Computed values

CsWAsO6 [Ima2] | r2SCAN | cesium 5p occupation number per atom: 6.0 | occupied Cs 5p band center relative to the valence band maximum: -5.93 eV | tungsten 5d occupation number per atom: 3.1 | occupied W 5d band center relative to the valence band maximum: -4.57 eV | arsenic 4s occupation number per atom: 0.6 | occupied As 4s band center relative to the valence band maximum: -9.88 eV
C16H13NO4S [P-1] | r²SCAN+rVV10 | carbon 2p occupation number per atom: 2.8 | occupied C 2p band center relative to the valence band maximum: -4.93 eV | hydrogen 1s occupation number per atom: 0.7 | occupied H 1s band center relative to the valence band maximum: -5.78 eV | oxygen 2p occupation number per atom: 4.6 | occupied O 2p band center relative to the valence band maximum: -4.17 eV
hexagonal MnRhSn [P6_3/mmc, #194] | r2SCAN | manganese 3d occupation number per atom: 5.5 | EF-referenced center of mass of the occupied Mn 3d partial DOS: -3.28 eV | rhodium 4d occupation number per atom: 8.6 | EF-referenced center of mass of the occupied Rh 4d partial DOS: -2.66 eV | tin 5s occupation number per atom: 1.4 | EF-referenced center of mass of the occupied Sn 5s partial DOS: -8.52 eV
monoclinic ZrNb5Ru6 [P2/m, #10] | r2SCAN | zirconium 4d occupation number per atom: 2.9 | EF-referenced center of mass of the occupied Zr 4d partial DOS: -3.15 eV | niobium 4d occupation number per atom: 4.0 | EF-referenced center of mass of the occupied Nb 4d partial DOS: -2.89 eV | ruthenium 4d occupation number per atom: 7.3 | EF-referenced center of mass of the occupied Ru 4d partial DOS: -2.91 eV